At the r2SCAN+rVV10 level, Pb2CdSTe2 (P-3m1) shows a computed smallest direct gap of 1.058 eV.
At the GGA-PBEsol level, a (010) slab of Au1 Se3 Sr1 Y1 (approximately 8 Å thick, indexed in the unit cell of the ordered structure) shows a computed smallest direct gap of 1.833 eV.
At the BLYP level, Ag2 In1 O4 Sc1 (10-10) (P-3m1) (14.0 Å thick film) shows a computed smallest direct gap of 1.303 eV.
At the HISS level, β-SrCN2 (10-10) (R-3m) (3.4 Å thick film) shows a computed smallest direct gap of 2.649 eV.
At the HSE level, the (11-20) surface of Be2HgZnTe4 (P3m1) (10.4 Å film) shows a computed smallest direct gap of 2.182 eV.
At the N12-SX level, F3 K1 Li2 (100) (I4/mmm) (3.8 Å thick film) shows a computed smallest direct gap of 7.532 eV.
According to GGA-PBEsol, wurtzite-derived Mg2SbN3 (Cmc21) has a computed smallest direct gap of 1.442 eV.
At the HSE level, CdZnS2 (Pna21) shows a computed smallest direct gap of 2.657 eV.
According to r²SCAN, ordered Rb0.5K2.5P (11-20) (P3m1) (8.5 Å thick film) (remark: doubtful: the gap is so narrow that the bands may be crossed or inverted) has a computed smallest direct gap of 0.103 eV.
According to HSE, Cd1 S2 Sn1 (11-20) (P6_3mc) (10.2 Å thick film) has a computed smallest direct gap of 2.156 eV.
According to GGA-PBEsol, ordered Sr0.2Ca0.8O (010) (C2/m) (6.8 Å thick film) has a computed smallest direct gap of 2.274 eV.
At the HSE level, the (110) surface of VN (I41md) (6.6 Å film) shows a computed smallest direct gap of 0.875 eV.
According to r²SCAN, Ga1 In4 P4 Sb1 (010) (Imm2) (6.3 Å thick film) (remark: doubtful: the gap is so narrow that the bands may be crossed or inverted) has a computed smallest direct gap of 0.477 eV.
According to HSE, Po3 Ra1 (100) (P4/mbm) (4.1 Å thick film) has a computed smallest direct gap of 1.293 eV.
According to LAK, Ge1 Hf1 O8 Sn2 (010) (Immm) (10.0 Å thick film) has a computed smallest direct gap of 1.691 eV.
According to WC, H6 Li2 Pt1 (111) (Fm-3m) (15.3 Å thick film) has a computed smallest direct gap of 3.422 eV.